Computed values

Compound & Symmetry & Case & Theory & Remark & Result \\
\hline
Nb3Si & I-4 & interstitial H & DFT-r2SCAN & - & H binding energy (one added atom) 0.54 eV; V(host + one H atom) − V(host) 2.7 Å^3; M_tot(host cell + one H atom) − M_tot(host cell) 0.00 Bohr magnetons \\
Cu7Ga & Fm-3m & interstitial H & DFT-r2SCAN & - & H binding energy (one added atom) -0.48 eV; V(host + one H atom) − V(host) 3.1 Å^3; M_tot(host cell + one H atom) − M_tot(host cell) 0.00 Bohr magnetons \\
Ba5Ga6O14 & Cmc21 & interstitial H & DFT-r2SCAN & may include the filling of a band & H binding energy (one added atom) -1.36 eV \\
Ti2AlN & P63/mmc & interstitial H & DFT-r2SCAN & - & H binding energy (one added atom) -0.02 eV; V(host + one H atom) − V(host) 1.4 Å^3; M_tot(host cell + one H atom) − M_tot(host cell) 0.00 Bohr magnetons \\
Pd₇B₃ & P6₃mc & Hᵢ & DFT-r2SCAN & - & H binding energy (one added atom) -0.15 eV; V(host + one H atom) − V(host) 3.4 Å^3; M_tot(host cell + one H atom) − M_tot(host cell) 0.00 Bohr magnetons \\
HfAl₄C₄ & P3̄m1 & Hᵢ & DFT-r2SCAN & - & H binding energy (one added atom) -0.10 eV; V(host + one H atom) − V(host) 1.5 Å^3; M_tot(host cell + one H atom) − M_tot(host cell) 0.00 Bohr magnetons \\
ordered NbW₀.₅Mo₀.₅ & Fm3̄m & Hᵢ & DFT-r2SCAN & - & H binding energy (one added atom) 0.11 eV; V(host + one H atom) − V(host) 3.3 Å^3; M_tot(host cell + one H atom) − M_tot(host cell) 0.00 Bohr magnetons \\
Fe₅GeB₂ & I4/mcm & Hᵢ & DFT-r2SCAN & - & H binding energy (one added atom) -0.25 eV; V(host + one H atom) − V(host) 1.6 Å^3 \\
NdPdSn & Pnma & Hᵢ & DFT-r2SCAN & 4f moments left out & H binding energy (one added atom) 0.26 eV; V(host + one H atom) − V(host) 0.8 Å^3; M_tot(host cell + one H atom) − M_tot(host cell) 0.00 Bohr magnetons \\
Li2CuSn & F-43m & interstitial H & DFT-r2SCAN & - & H binding energy (one added atom) -0.51 eV; V(host + one H atom) − V(host) 6.6 Å^3; M_tot(host cell + one H atom) − M_tot(host cell) 0.00 Bohr magnetons \\
Ta₆V₇ & R3̄m & Hᵢ & DFT-r2SCAN & - & H binding energy (one added atom) 0.59 eV; V(host + one H atom) − V(host) 2.8 Å^3; M_tot(host cell + one H atom) − M_tot(host cell) 0.00 Bohr magnetons \\
Y₃IrO & Cmcm & Hᵢ & DFT-r2SCAN & - & H binding energy (one added atom) 0.87 eV; V(host + one H atom) − V(host) 2.3 Å^3; M_tot(host cell + one H atom) − M_tot(host cell) 0.00 Bohr magnetons \\
Ni2Ga3Ge & R3m & interstitial H & DFT-r2SCAN & - & H binding energy (one added atom) -0.72 eV; V(host + one H atom) − V(host) 3.1 Å^3; M_tot(host cell + one H atom) − M_tot(host cell) 0.00 Bohr magnetons \\
Y₃Ni₁₉B₁₀ & C2/m & Hᵢ & DFT-r2SCAN & - & H binding energy (one added atom) -0.18 eV; V(host + one H atom) − V(host) 2.4 Å^3; M_tot(host cell + one H atom) − M_tot(host cell) 0.00 Bohr magnetons \\
fluorite-type CoSi2 & Fm-3m & interstitial H & DFT-r2SCAN & - & H binding energy (one added atom) -0.89 eV; V(host + one H atom) − V(host) 2.8 Å^3; M_tot(host cell + one H atom) − M_tot(host cell) 0.00 Bohr magnetons \\
Ti₆CO₂ & P3̄1m & Hᵢ & DFT-r2SCAN & - & H binding energy (one added atom) 0.82 eV; V(host + one H atom) − V(host) 0.3 Å^3; M_tot(host cell + one H atom) − M_tot(host cell) 0.00 Bohr magnetons \\